Q: What does r²SCAN+rVV10 give for the reaction Nb-O + HF → Nb-F + H-O of one molecule with one Nb-O bond in amorphous Nb2O5 network (reactant geometry with the molecule by one typical bond, r(Nb–O) = 1.83 Å, θ(Nb–O–Nb) = 136°, CN(attacked Nb) = 5 O, CN(leaving O) = 2 Nb) (remark: a learned potential made the glass)?
A: The distance between the attacked Nb and the leaving O is 1.83 Å, the Nb(attacked)–F(molecule) distance is 4.32 Å, the F(molecule)–H(transferred) distance is 0.96 Å and the d(O_leaving–H_transferred) is 3.98 Å.